Q: What does DFT-PBEsol give for monoclinic ordered Sn1.5Si0.5Pb (space group Cm, No. 8)?
A: The formation energy is 0.19 eV per atom.

Q: What does DFT-PBE give for Cd4HgSe5 (space group I-4)?
A: The calculated smallest direct gap is 0.286 eV.